Simulation summary

CaZn10In in Pmmm, #47 / r2SCAN / density of states at the Fermi level: 0.30 per eV per atom
FeTe2O5Cl in P21/c, #14 / r²SCAN+U+rVV10 / energy above hull (E_hull): 5 meV per atom / density: 4.93 g/cm^3 / spin-orbit-corrected formation energy per atom: -1.253 eV per atom
ZnC8O4F4·4H2O in P-1, #2 / r²SCAN+rVV10 / O 2p PDOS per atom integrated over occupied states: 4.9 / centre of gravity of the occupied O 2p states with respect to the top of the valence band: -3.75 eV / F 2p PDOS per atom integrated over occupied states: 5.2 / centre of gravity of the occupied F 2p states with respect to the top of the valence band: -5.89 eV
U2FeAl20 in I-42m, #121 / r2SCAN / Al 3p PDOS per atom integrated over occupied states: 2.0 / centroid of the occupied Al 3p PDOS (E_F = 0): -3.88 eV
ordered Zr1.5Ti0.5Sn in Ibam, #72 / r2SCAN / Zr 4d projected DOS at the Fermi level (states/eV per Zr atom): 0.80 / Ti 3d projected DOS at the Fermi level (states/eV per Ti atom): 0.71 / Sn 5s projected DOS at the Fermi level (states/eV per Sn atom): 0.004 / Sn 5p projected DOS at the Fermi level (states/eV per Sn atom): 0.11
Sc3RuCu2 in Cmmm, #65 / r2SCAN / theoretical E_gap: 0.00 eV
Ca3Ag4 in R-3, #148 / r2SCAN / ρλ along the worst axis: 21.9 ×10⁻¹⁶ Ω m²
Mg4Ag2Zn3 in P-3m1, #164 / r2SCAN / ρλ along the worst axis: 15.1 ×10⁻¹⁶ Ω m²
YRu2RhGa4 in R-3m, #166 / r2SCAN / interband part of Im ε(ω) at a photon energy of 3 eV: 14 / interband part of Im ε(ω) at a photon energy of 5 eV: 7.3
Sr2IrPd3Ga4 in P-4m2, #115 / r2SCAN / L*: 85 / CIELAB a*: -3 / b*: 9 / CIE 1976 a,b chroma: 9
YMn2Al in Pmc21 / r2SCAN / theoretical E_gap: 0.00 eV
K3SrCe2S6 in C2/m, #12 / r²SCAN+rVV10 / average volume per atom: 27.7 Å^3/atom
EuMn2P2 in P-3m1, #164 / r2SCAN / avg. Bader vol. (Eu): 19.3 Å3 / avg. Bader vol. (Mn): 13.7 Å3 / avg. Bader vol. (P): 26.4 Å3
NiPt3Al in Cmcm, #63 / r2SCAN / Ni 3d PDOS per atom integrated over occupied states: 8.7 / centroid of the occupied Ni 3d PDOS (E_F = 0): -2.07 eV / Pt 5d PDOS per atom integrated over occupied states: 9.0 / centroid of the occupied Pt 5d PDOS (E_F = 0): -3.71 eV / Al 3p PDOS per atom integrated over occupied states: 2.3 / centroid of the occupied Al 3p PDOS (E_F = 0): -4.91 eV
Ca2TiVO6 in P21/m, #11 / r²SCAN+U / V–O nearest-neighbor distance: 1.88 Å / Ti–O nearest-neighbor distance: 1.94 Å / Ca–O nearest-neighbor distance: 2.33 Å
LiCa3RuO6 in R-3c, #167 / HSE06 / theoretical E_gap: 2.85 eV
CrNbTe4 in P2/m / r²SCAN+rVV10 / average Cr Bader charge: 0.97 e / average Nb Bader charge: 1.33 e / average Te Bader charge: -0.57 e
SrAu8Al4 in I4/mmm, #139 / r2SCAN / ρλ along the worst axis: 15.2 ×10⁻¹⁶ Ω m²
Sr2CeZnS5 in Cmc21, #36 / r²SCAN + SOC / spin-orbit-induced spin splitting in the valence band: 0.00 meV / conduction-electron spin splitting: 1 meV
Sc4Pd2Zn5 in P2/m / r2SCAN / electric field gradient V_zz at Pd: 10.4 ×10²¹ V/m² / asymmetry parameter of the electric field gradient at Pd: 0.34 / size of the Pd NMR quadrupolar coupling C_Q: 167 MHz / maximum palladium nuclear quadrupole resonance (NQR) frequency: 49.0 MHz
TmIrGe in Pnma, #62 / r2SCAN / Re(ε) at 633 nm: 6.2 / Im(ε) at 633 nm: 14
Nb2Ru3Ge2 in R3m, #160 / r2SCAN / rigidity modulus: 94.5 GPa / E-modulus: 249 GPa / Poisson ratio: 0.31 / density: 9.49 g/cm^3 / bulk modulus under hydrostatic loading: 224 GPa / A_U: 0.06
SrAu6Al in R-3m, #166 / r2SCAN (remark: metallic, and in good metals electrons carry most of the heat) / ratio of bulk modulus to shear modulus: 6.99 / longitudinal acoustic velocity: 2.98 km/s / transverse sound velocity: 1.03 km/s / average speed of sound: 1.18 km/s / Debye temperature (Θ_D): 125 K / glass limit of κ_lat: 0.36 W/(m·K)
Mo3FeRh6 in P21/m, #11 / r2SCAN / average volume per atom: 14.0 Å^3/atom
CaLaCuSi3 in Fmmm, #69 / r2SCAN / avg. Bader vol. (Ca): 14.2 Å3 / avg. Bader vol. (La): 22.6 Å3 / avg. Bader vol. (Cu): 18.4 Å3 / avg. Bader vol. (Si): 23.5 Å3
RhCu in Pmmn, #59 / r2SCAN / interband part of Im ε(ω) at a photon energy of 3 eV: 14 / interband part of Im ε(ω) at a photon energy of 5 eV: 5.5
AuZnGa4 in P222 / r2SCAN / interband part of Im ε(ω) at a photon energy of 0.5 eV: 196 / interband part of Im ε(ω) at a photon energy of 0.75 eV: 154 / interband part of Im ε(ω) at a photon energy of 1 eV: 109 / interband part of Im ε(ω) at a photon energy of 1.25 eV: 75 / interband part of Im ε(ω) at a photon energy of 1.5 eV: 52 / interband part of Im ε(ω) at a photon energy of 2 eV: 29
Ba2CaNpS6 in P21/c, #14 / r²SCAN+rVV10 / DOS effective mass m_d* of the conduction band: 5.9 m0 / effective conduction band density of states (300 K): 3.6e+20 cm^-3 / energy difference from the first conduction band to the next with the same spin: 0.00 eV / m_h: 7.9 m0 / m*_DOS,h: 11 m0 / N_V (300 K): 9.1e+20 cm^-3
Ca2Zn3Ge in Pmc21, #26 / r2SCAN / average Ca Bader charge: 1.36 e / average Zn Bader charge: -0.50 e / average Ge Bader charge: -1.22 e
SrPtAl6 in P4/mmm, #123 / r2SCAN / rigidity modulus: 48.4 GPa / E-modulus: 121 GPa / Poisson ratio: 0.26 / density: 4.62 g/cm^3 / bulk modulus under hydrostatic loading: 82.9 GPa / A_U: 0.15
MnRh2As in Immm / r2SCAN / magnetic moment on the manganese atom: 3.88 Bohr magnetons / magnetic moment on the rhodium atom: 0.21 Bohr magnetons
La5Sn2Ge2 in Cmce, #64 / r2SCAN / electric field gradient V_zz at Sn: 9.84 ×10²¹ V/m² / asymmetry parameter of the electric field gradient at Sn: 0.36 / electric field gradient V_zz at Ge: 11.9 ×10²¹ V/m² / asymmetry parameter of the electric field gradient at Ge: 0.08 / size of the Ge NMR quadrupolar coupling C_Q: 56.3 MHz / maximum germanium nuclear quadrupole resonance (NQR) frequency: 9.37 MHz